Computed values

Calculations on Cd1 Cs2 S2 (Ibam, No. 72) (-0.8% biaxial strain in the (010) plane) with DFT-LDA yield a total energy per atom referenced to zero strain of 0.653 meV atom⁻¹ and a mean in-plane stress σ∥ (positive = tensile) of -0.406 GPa.
Calculations on wurtzite GaAs (P63mc) (+4.5% shear strain between [0001] and [11-20]) with DFT (PBEsol) yield a total energy per atom referenced to zero strain of 4.914 meV atom⁻¹ and a τ of 1.541 GPa.
With r²SCAN+D3(BJ), we obtain for Hf1 O8 W2 (P-3m1, No. 164) (-1.6% biaxial strain in the (0001) plane) a total energy per atom referenced to zero strain of 3.070 meV atom⁻¹ and a mean in-plane stress σ∥ (positive = tensile) of -1.935 GPa.
Calculations on C1 Ge1 Si6 (R3m, No. 160) (+2.4% uniaxial strain along [1-100]) with PET-OMat-S (machine-learned potential) yield a total energy per atom referenced to zero strain of 4.471 meV atom⁻¹ and a tension-positive uniaxial stress of 3.276 GPa.
Calculations on InAl3Sb2P2 (P3m1) (+1.5% uniaxial strain along [1-100]) with DFT (PBEsol) yield a total energy per atom referenced to zero strain of 1.575 meV atom⁻¹ and a tension-positive uniaxial stress of 1.293 GPa.
With MACE-MPA-0 (machine-learned potential), we obtain for Si1 Sn1 (P6_3mc, No. 186) (-1% biaxial strain in the (0001) plane) a total energy per atom referenced to zero strain of 2.078 meV atom⁻¹ and a mean in-plane stress σ∥ (positive = tensile) of -1.237 GPa.
Calculations on Br2 Cl2 Ge1 Na2 (Cmmm, No. 65) (+1% uniaxial strain along [010]) with rev-vdW-DF2 yield a total energy per atom referenced to zero strain of 0.295 meV atom⁻¹ and a tension-positive uniaxial stress of 0.345 GPa.
Calculations on Al3 As1 P2 (Imm2, No. 44) (+1% biaxial strain in the (100) plane) with mBEEF yield a total energy per atom referenced to zero strain of 2.355 meV atom⁻¹ and a mean in-plane stress σ∥ (positive = tensile) of 1.812 GPa.
Calculations on I1 La1 Pt1 (P-3m1, No. 164) (+2.25% biaxial strain in the (0001) plane) with MACE-MPA-0+D3(BJ) (machine-learned potential) yield a total energy per atom referenced to zero strain of 6.762 meV atom⁻¹ and a mean in-plane stress σ∥ (positive = tensile) of 1.520 GPa.
With PET-OMAD-S (machine-learned potential), we obtain for Cd1 Cu2 S2 Se2 Sn1 (C2, No. 5) (+0.75% biaxial strain in the (001) plane) a total energy per atom referenced to zero strain of 0.655 meV atom⁻¹ and a mean in-plane stress σ∥ (positive = tensile) of 0.603 GPa.
With DFT (PBEsol), we obtain for Ga1 Li1 Pt1 Zr1 (F-43m, No. 216) (+1.5% biaxial strain in the (001) plane) a total energy per atom referenced to zero strain of 3.594 meV atom⁻¹ and a mean in-plane stress σ∥ (positive = tensile) of 2.573 GPa.
Calculations on Ca2 N2 S1 (C2/c, No. 15) (+1.6% uniaxial strain along [010], other dimensions held) with HSE06 hybrid DFT yield a total energy per atom referenced to zero strain of 0.892 meV atom⁻¹ and a tension-positive uniaxial stress of 1.009 GPa.
With r²SCAN+D3(BJ), we obtain for orthorhombic ZnSiN2 (Pna2_1, No. 33) (-0.5% biaxial strain in the (001) plane) a total energy per atom referenced to zero strain of 0.784 meV atom⁻¹ and a mean in-plane stress σ∥ (positive = tensile) of -2.491 GPa.
Calculations on Mg1 Mo1 Se4 (C2/c, No. 15) (+3% biaxial strain in the (010) plane) with r²SCAN+rVV10 yield a total energy per atom referenced to zero strain of 10.62 meV atom⁻¹ and a mean in-plane stress σ∥ (positive = tensile) of 2.338 GPa.
Calculations on As2 Ga4 In1 P3 (R3m, No. 160) (+1.5% uniaxial strain along [11-20], other dimensions held) with r²SCAN+rVV10 yield a total energy per atom referenced to zero strain of 2.251 meV atom⁻¹ and a tension-positive uniaxial stress of 2.144 GPa.
Calculations on Cr1 Mn2 Ni1 (P4/mmm, No. 123) (+0.75% uniaxial strain along [100]) with PET-OMat-S (machine-learned potential) yield a total energy per atom referenced to zero strain of 0.062 meV atom⁻¹ and a tension-positive uniaxial stress of 0.209 GPa.
Calculations on hcp Au (P6_3/mmc, No. 194) (+0.5% uniaxial strain along [11-20]) with SevenNet-0 (machine-learned potential) yield a total energy per atom referenced to zero strain of 0.040 meV atom⁻¹ and a tension-positive uniaxial stress of 0.136 GPa.
With vdW-DF-cx, we obtain for Li3 N1 (Pm-3m, No. 221) (-1% uniaxial strain along [001]) a total energy per atom referenced to zero strain of 0.527 meV atom⁻¹ and a tension-positive uniaxial stress of -1.095 GPa.
Calculations on Lu1 Na1 O2 (P6_3/mmc, No. 194) (-2% uniaxial strain along [1-100]) with PET-OMAD-S (machine-learned potential) yield a total energy per atom referenced to zero strain of 4.423 meV atom⁻¹ and a tension-positive uniaxial stress of -5.322 GPa.
Calculations on zinc-blende CdS (F-43m) (+1% biaxial strain in the (111) plane) with r2SCAN meta-GGA yield a total energy per atom referenced to zero strain of 1.312 meV atom⁻¹ and a mean in-plane stress σ∥ (positive = tensile) of 0.985 GPa.
Calculations on Hf1 O3 Sr1 (Cmcm, No. 63) (+2% biaxial strain in the (001) plane) with r2SCAN meta-GGA yield a total energy per atom referenced to zero strain of 10.58 meV atom⁻¹ and a mean in-plane stress σ∥ (positive = tensile) of 6.170 GPa.
Calculations on gamma-Mg2GeO4 (+1.5% uniaxial strain along [001]) with BLYP yield a total energy per atom referenced to zero strain of 1.402 meV atom⁻¹ and a tension-positive uniaxial stress of 2.810 GPa.
Calculations on SrMg2InSn (I4mm) (+3.6% shear strain between [110] and [001]) with PET-OMAD-S (machine-learned potential) yield a total energy per atom referenced to zero strain of 2.996 meV atom⁻¹ and a τ of 0.965 GPa.
Calculations on wurtz-kesterite Ag2ZnSiS4 (+3% biaxial strain in the (010) plane) with r2SCAN meta-GGA yield a total energy per atom referenced to zero strain of 10.90 meV atom⁻¹ and a mean in-plane stress σ∥ (positive = tensile) of 2.752 GPa.
Calculations on Hg2 Se1 Te2 Zn1 (Imm2, No. 44) (-3.6% uniaxial strain along [100], other dimensions held) with Stillinger-Weber (force field) yield a total energy per atom referenced to zero strain of 7.191 meV atom⁻¹ and a tension-positive uniaxial stress of -2.258 GPa.
Calculations on Be1 Cd2 Te3 (P3m1, No. 156) (+2.4% biaxial strain in the (0001) plane) with r2SCAN meta-GGA yield a total energy per atom referenced to zero strain of 8.059 meV atom⁻¹ and a mean in-plane stress σ∥ (positive = tensile) of 1.688 GPa.
Calculations on O1 Se3 Te1 (P1, No. 1) (+2% biaxial strain in the (010) plane) with r²SCAN+D3(BJ)-ATM yield a total energy per atom referenced to zero strain of 1.187 meV atom⁻¹ and a mean in-plane stress σ∥ (positive = tensile) of 0.333 GPa.
Calculations on SrRuP (P4/nmm) (-1.6% biaxial strain in the (001) plane) with SevenNet-0 (machine-learned potential) yield a total energy per atom referenced to zero strain of 7.277 meV atom⁻¹ and a mean in-plane stress σ∥ (positive = tensile) of -2.938 GPa.
Calculations on Al1 Ga1 N2 (P3m1, No. 156) (-2.4% biaxial strain in the (10-10) plane) with r2SCAN meta-GGA yield a total energy per atom referenced to zero strain of 17.41 meV atom⁻¹ and a mean in-plane stress σ∥ (positive = tensile) of -10.64 GPa.
Calculations on β-Sn (I4_1/amd, No. 141) (-3.6% uniaxial strain along [100]) with DFT (PBEsol) (remark: doubtful) yield a total energy per atom referenced to zero strain of -0.876 meV atom⁻¹.
With PET-OMAD-S+D3(BJ) (machine-learned potential), we obtain for Al1 O4 W1 (C2/m, No. 12) (+2% biaxial strain in the (001) plane) a total energy per atom referenced to zero strain of 8.585 meV atom⁻¹ and a mean in-plane stress σ∥ (positive = tensile) of 7.110 GPa.
Calculations on Si2 Sn1 (I4_1/amd, No. 141) (-0.75% biaxial strain in the (001) plane) with r2SCAN meta-GGA yield a total energy per atom referenced to zero strain of 1.140 meV atom⁻¹ and a mean in-plane stress σ∥ (positive = tensile) of -1.006 GPa.